G0W0@ωB97X-D3(BJ)//ωB97X-D3(BJ) gives gaseous Ga(C5Me5)Me (name: methyl(pentamethylcyclopentadienyl)gallium) (remark: not checked against measurements) a binding energy of occupied level 19, counted from the highest, with levels of like energy grouped of 19.8 eV, a binding energy of occupied level 20, counted from the highest, with levels of like energy grouped of 21.3 eV, a binding energy of occupied level 21, counted from the highest, with levels of like energy grouped of 21.6 eV, a binding energy of occupied level 22, counted from the highest, with levels of like energy grouped of 22.5 eV, a binding energy of occupied level 23, counted from the highest, with levels of like energy grouped of 22.9 eV and a binding energy of occupied level 24, counted from the highest, with levels of like energy grouped of 24.4 eV. G0W0@ωB97X-D3(BJ)//ωB97X-D3(BJ) gives gaseous ZrCl3(acac) (name: (acetylacetonato)trichlorozirconium) (remark: not checked against measurements) a binding energy of occupied level 19, counted from the highest, with levels of like energy grouped of 16.2 eV, a binding energy of occupied level 20, counted from the highest, with levels of like energy grouped of 17.3 eV, a binding energy of occupied level 21, counted from the highest, with levels of like energy grouped of 17.7 eV, a binding energy of occupied level 22, counted from the highest, with levels of like energy grouped of 18.8 eV, a binding energy of occupied level 23, counted from the highest, with levels of like energy grouped of 20.3 eV and a binding energy of occupied level 24, counted from the highest, with levels of like energy grouped of 23.6 eV. G0W0@ωB97X-D3(BJ)//ωB97X-D3(BJ) predicts that gaseous RhCp(CNMe) (name: (cyclopentadienyl)(methyl isocyanide)rhodium) (remark: not checked against measurements; a ground state's spin is unsure) has a binding energy of occupied level 19, counted from the highest, with levels of like energy grouped of 17.5 eV, a binding energy of occupied level 20, counted from the highest, with levels of like energy grouped of 18.6 eV, a binding energy of occupied level 21, counted from the highest, with levels of like energy grouped of 22.0 eV, a binding energy of occupied level 22, counted from the highest, with levels of like energy grouped of 24.9 eV, a binding energy of occupied level 23, counted from the highest, with levels of like energy grouped of 26.4 eV and a binding energy of occupied level 24, counted from the highest, with levels of like energy grouped of 29.7 eV. G0W0@ωB97X-D3(BJ)//ωB97X-D3(BJ) gives gaseous Mo(allyl)(CO)2 (name: (allyl)dicarbonylmolybdenum) (remark: not checked against measurements; a ground state's spin is unsure) a binding energy of occupied level 19, counted from the highest, with levels of like energy grouped of 21.7 eV, a binding energy of occupied level 20, counted from the highest, with levels of like energy grouped of 25.2 eV, a binding energy of occupied level 21, counted from the highest, with levels of like energy grouped of 32.8 eV and a binding energy of occupied level 22, counted from the highest, with levels of like energy grouped of 34.0 eV. G0W0@ωB97X-D3(BJ)//ωB97X-D3(BJ) predicts that gaseous WF2Cl3 (name: trichlorodifluorotungsten) (remark: not checked against measurements) has a binding energy of occupied level 19, counted from the highest, with levels of like energy grouped of 26.0 eV, a binding energy of occupied level 20, counted from the highest, with levels of like energy grouped of 37.4 eV and a binding energy of occupied level 21, counted from the highest, with levels of like energy grouped of 37.9 eV. G0W0@ωB97X-D3(BJ)//ωB97X-D3(BJ) gives gaseous RuI3 (name: ruthenium triiodide) (remark: not checked against measurements) a binding energy of occupied level 19, counted from the highest, with levels of like energy grouped of 12.4 eV, a binding energy of occupied level 20, counted from the highest, with levels of like energy grouped of 12.9 eV, a binding energy of occupied level 21, counted from the highest, with levels of like energy grouped of 13.2 eV, a binding energy of occupied level 22, counted from the highest, with levels of like energy grouped of 21.0 eV, a binding energy of occupied level 23, counted from the highest, with levels of like energy grouped of 21.3 eV and a binding energy of occupied level 24, counted from the highest, with levels of like energy grouped of 21.5 eV. G0W0@ωB97X-D3(BJ)//ωB97X-D3(BJ) predicts that gaseous Zr(OMe)4(NCMe) (name: (acetonitrile)tetramethoxozirconium) (remark: not checked against measurements) has a binding energy of occupied level 19, counted from the highest, with levels of like energy grouped of 36.4 eV. G0W0@ωB97X-D3(BJ)//ωB97X-D3(BJ) gives gaseous Ni(Me-amd)2 (name: bis(N,N'-dimethylacetamidinato)nickel) (remark: not checked against measurements) a binding energy of occupied level 19, counted from the highest, with levels of like energy grouped of 15.8 eV, a binding energy of occupied level 20, counted from the highest, with levels of like energy grouped of 16.1 eV, a binding energy of occupied level 21, counted from the highest, with levels of like energy grouped of 16.1 eV, a binding energy of occupied level 22, counted from the highest, with levels of like energy grouped of 17.0 eV, a binding energy of occupied level 23, counted from the highest, with levels of like energy grouped of 20.8 eV and a binding energy of occupied level 24, counted from the highest, with levels of like energy grouped of 22.7 eV. G0W0@ωB97X-D3(BJ)//ωB97X-D3(BJ) gives gaseous SiCl(NMe2)2 (name: chlorobis(dimethylamido)silicon) (remark: not checked against measurements) a binding energy of occupied level 19, counted from the highest, with levels of like energy grouped of 20.5 eV, a binding energy of occupied level 20, counted from the highest, with levels of like energy grouped of 21.1 eV, a binding energy of occupied level 21, counted from the highest, with levels of like energy grouped of 23.1 eV, a binding energy of occupied level 22, counted from the highest, with levels of like energy grouped of 24.6 eV, a binding energy of occupied level 23, counted from the highest, with levels of like energy grouped of 27.8 eV and a binding energy of occupied level 24, counted from the highest, with levels of like energy grouped of 28.2 eV. G0W0@ωB97X-D3(BJ)//ωB97X-D3(BJ) predicts that gaseous Sn(iPr)(NMe2)2 (name: bis(dimethylamido)(isopropyl)tin) (remark: not checked against measurements) has a binding energy of occupied level 19, counted from the highest, with levels of like energy grouped of 15.3 eV, a binding energy of occupied level 20, counted from the highest, with levels of like energy grouped of 15.6 eV, a binding energy of occupied level 21, counted from the highest, with levels of like energy grouped of 16.5 eV, a binding energy of occupied level 22, counted from the highest, with levels of like energy grouped of 18.8 eV, a binding energy of occupied level 23, counted from the highest, with levels of like energy grouped of 19.0 eV and a binding energy of occupied level 24, counted from the highest, with levels of like energy grouped of 19.6 eV. G0W0@ωB97X-D3(BJ)//ωB97X-D3(BJ) predicts that gaseous Co(SiH3)(CO)2 (name: dicarbonyl(silyl)cobalt) (remark: not checked against measurements; a ground state's spin is unsure) has a binding energy of occupied level 19, counted from the highest, with levels of like energy grouped of 16.9 eV, a binding energy of occupied level 20, counted from the highest, with levels of like energy grouped of 17.0 eV, a binding energy of occupied level 21, counted from the highest, with levels of like energy grouped of 17.1 eV, a binding energy of occupied level 22, counted from the highest, with levels of like energy grouped of 19.9 eV, a binding energy of occupied level 23, counted from the highest, with levels of like energy grouped of 20.2 eV and a binding energy of occupied level 24, counted from the highest, with levels of like energy grouped of 36.1 eV. G0W0@ωB97X-D3(BJ)//ωB97X-D3(BJ) predicts that gaseous Cu(acac)(NCMe) (name: (acetonitrile)(acetylacetonato)copper) (remark: not checked against measurements) has a binding energy of occupied level 19, counted from the highest, with levels of like energy grouped of 16.9 eV, a binding energy of occupied level 20, counted from the highest, with levels of like energy grouped of 18.4 eV, a binding energy of occupied level 21, counted from the highest, with levels of like energy grouped of 21.7 eV, a binding energy of occupied level 22, counted from the highest, with levels of like energy grouped of 23.1 eV, a binding energy of occupied level 23, counted from the highest, with levels of like energy grouped of 23.7 eV and a binding energy of occupied level 24, counted from the highest, with levels of like energy grouped of 25.8 eV. G0W0@ωB97X-D3(BJ)//ωB97X-D3(BJ) predicts that gaseous Si(OMe)3(dmae) (name: (2-dimethylaminoethoxy)trimethoxysilane) has a binding energy of occupied level 19, counted from the highest, with levels of like energy grouped of 17.8 eV and a binding energy of occupied level 20, counted from the highest, with levels of like energy grouped of 19.3 eV. G0W0@ωB97X-D3(BJ)//ωB97X-D3(BJ) gives gaseous MoCp2(OH) (name: bis(cyclopentadienyl)(hydroxo)molybdenum) (remark: not checked against measurements) a binding energy of occupied level 19, counted from the highest, with levels of like energy grouped of 18.3 eV, a binding energy of occupied level 20, counted from the highest, with levels of like energy grouped of 22.6 eV, a binding energy of occupied level 21, counted from the highest, with levels of like energy grouped of 26.8 eV, a binding energy of occupied level 22, counted from the highest, with levels of like energy grouped of 27.3 eV, a binding energy of occupied level 23, counted from the highest, with levels of like energy grouped of 27.6 eV and a binding energy of occupied level 24, counted from the highest, with levels of like energy grouped of 28.2 eV.